formula	space group	theory	result
Fe2O7P2	C2/m	r2SCAN+U shifted to the HSE06 gap	absorption threshold for vertical transitions at α = 1 μm⁻¹ 3.95 eV; calculated offset of the absorption onset above the band gap 0.19 eV; absorption threshold for vertical transitions at α = 10 μm⁻¹ 6.32 eV; direct absorption coefficient at 589 nm 0.00 per μm; ideal solar cell efficiency η (thickness L = 0.5 μm, direct absorption) 0.1 %
Al3Mn4V2	P-3m1	r²SCAN	nearest-neighbour Mn–Al distance 2.57 Å; nearest-neighbour V–Mn distance 2.60 Å